DFT (PBEsol) predicts that the (11$\bar{2}$0) face of Hg$_2$Zn$_3$Se$_2$Te$_3$ [R3m] (8.6-Å-thick slab) has a computed band gap of 1.0 eV. hybrid DFT (HSE06) gives ZrPd2O6 [P-31m] a computed band gap of 2.9 eV. DFT (PBEsol) gives Ta$_2$WTiC$_4$ [I$\bar{4}$m2] a formation energy of -0.6 eV per atom. r2SCAN+rVV10 gives Pb$_{In}$ in Cd$_2$In$_3$AlO$_8$ [R$\bar{3}$m] (substituted fraction x = 1/6) a substitution energy of 2.8 eV. DFT (r2SCAN) predicts that the (110) face of W$_5$Mo$_3$ [P4/mmm] (6.7-Å-thick slab) (remark: doubtful) has a density of states within about 0.2 eV of the Fermi level of 0.858 states/eV per atom. hybrid DFT (HSE06) predicts that Ga$_{Sc}$ (q = 0) (site 1 of 2) in Sc$_2$Ga$_2$AlN$_5$ [R3m] (cell size N$_{atoms}$ = 40) has a computed widest gap near the Fermi level of 2.613 eV and a computed gap between filled and empty levels of 2.613 eV. DFT (r2SCAN) gives the (001) face of GdS$_2$ (gadolinium disulfide) [P2$_1$/c] (3.9-Å-thick slab) an ionization energy of 6.3 eV. DFT (r2SCAN) gives N$_{i}$ (q = 0) in LuRh$_2$ Laves phase (24-atom supercell, Lu-rich conditions) a formation energy of 0.9 eV. rev-vdW-DF2 gives Mg8YAg4 [C2/m] a density of states within about 0.4 eV of the Fermi level of 0.503 states/eV per atom. DFT-LDA predicts that the (100) surface of TaNb2Al9 [C2/m] (12.8 Å film) has a work function of 4.0 eV. DFT (PBEsol) gives V$_{Cu}$ (q = 0) (9-fold site) in LaCu$_4$Ga$_6$ [P$\bar{6}$m2] (cell size N$_{atoms}$ = 33) a density of states within about 0.4 eV of the Fermi level of 0.345 states/eV per atom. AM05 gives In substituting for Pd in MgPt5Pd2 [C2/m] (1 in 8) (remark: doubtful: it includes the strain energy of another functional's geometry) a substitution energy of -1.3 eV. SevenNet-0+D3(BJ) (machine-learned potential) gives Os$_{Fe}$ in HfCrFeAl [F$\bar{4}$3m] (substituted fraction x = 1/8) a substitution energy of -0.6 eV. r2SCAN+rVV10 gives V$_{Ca}$ (q = 0) (site 5 of 5) in Ca$_5$MnP$_4$ [Cm] (pure-element reservoirs, 30-atom supercell) (remark: not the ground state) a formation energy of 3.7 eV. DFT (r2SCAN) gives Ga$_2$S$_3$ (gallium sesquisulfide) [Cm] a lattice constant a of 16.11 Å, a lattice constant b of 3.678 Å and a lattice constant c of 8.991 Å. DFT (r2SCAN) gives the (11$\bar{2}$0) face of ScRu$_2$CoGa$_4$ [R$\bar{3}$m] (6.4-Å-thick slab) a density of states within about 0.2 eV of the Fermi level of 0.686 states/eV per atom. PET-MAD-S 1.6 (machine-learned potential) gives V$_{La}$ (q = 0) (next to 3 Bi and 3 Te) in La$_8$Bi$_3$Te$_4$Se [R$\bar{3}$m] (pure-element reservoirs, 32-atom supercell) a formation energy of 2.2 eV. DFT-LDA gives Bi$_{Mg}$ in Mg$_2$Cd$_3$HgTe$_6$ [P$\bar{4}$m2] (substituted fraction x = 1/8) (remark: doubtful: it includes the strain energy of another functional's geometry) a substitution energy of 2.9 eV. DFT (r2SCAN) gives the (10$\bar{1}$0) face of Mn$_3$Cu$_4$Ge$_2$ [P$\bar{6}$2m] (6.0-Å-thick slab) a work function of 4.5 eV. DFT (PBEsol) gives In substituting for Ga in YCu4Ga [Cmmm] (1 in 6) a substitution energy of 0.7 eV. DFT (r2SCAN) predicts that Mg$_{Zn}$ (q = 0) (site 5 of 6) in MgZn$_6$O$_7$ [R3m] (cell size N$_{atoms}$ = 42) has a mean outward shift of the defect site's first shell of neighbours of -0.010 Å and a largest shift of a host atom of 0.010 Å. DFT (PBEsol) predicts that Ti$_2$CSb [R$\bar{3}$m] has a bulk modulus of 139 GPa. PBEsol+DMFT predicts that the (11-20) surface of Co3Cu2Al2 [R3m] (3.9 Å film) has a largest lasting moment of a d shell in the paramagnet of 1.477 μB, a largest instantaneous moment of a d shell of 1.820 μB and a mass enhancement of the quasiparticles of 4.130. DFT (r2SCAN) gives the (11$\bar{2}$0) face of wurtzite cadmium(II) oxide [P6$_3$mc] (14.5-Å-thick slab) an ionization energy of 6.0 eV.